Calculated properties

- Ga6InSn2 [C2/m]: r2SCAN mean atomic volume 23.0 A^3/atom
- Ga3Ge2La3Ni [P-62m]: r2SCAN CIELAB lightness 78, colour parameter a* 4, CIELAB b* -1, C* (CIELAB color) 5